Simulation summary

crystal & case & functional & remark & result \\
\hline
the reaction C2H6* → 2 CH3* on N-terminated ε-TaN(10-11) & - & r²SCAN+rVV10//rev-vdW-DF2 & not checked against measurements & reaction energy at infinite separation of the adsorbed species -0.90 eV \\
aqueous [VO3Cl]²⁻ & tetrahedral, singlet & B3LYP-D4/C-PCM with no outer waters & - & max. harmonic vib. freq. 905 cm-1 \\
neon–thallium neutral-atom pair in isolation & best candidate found for the electronic ground state & scalar-relativistic r²SCAN & - & highest occupied orbital eigenvalue ε$_{H}$ at 2 Å -2.71 eV; highest occupied orbital eigenvalue ε$_{H}$ at 2.2 Å -2.75 eV; highest occupied orbital eigenvalue ε$_{H}$ at 2.4 Å -2.79 eV; highest occupied orbital eigenvalue ε$_{H}$ at 2.6 Å -2.82 eV; highest occupied orbital eigenvalue ε$_{H}$ at 2.8 Å -2.85 eV; highest occupied orbital eigenvalue ε$_{H}$ at 3 Å -2.87 eV \\
gas-phase negative ion formation via e⁻ + MoF$_{2}$(OH) → MoF(OH) + F⁻ & - & r²SCAN-D4//ωB97X-D3(BJ) & not checked against measurements & E$_{th}$ (thermochemical, 0 K) 2.25 eV \\